First-principles data

O5 V1 W1 in P4/n / Boltzmann equation in r2SCAN+U+rVV10 / share of the lattice thermal conductivity that is tunnelling between modes in r2SCAN+U with dispersion forces at 300 K 5.93 % / mean width of the phonons, as a share of their frequency, in r2SCAN+U with dispersion forces at 300 K 1.9 %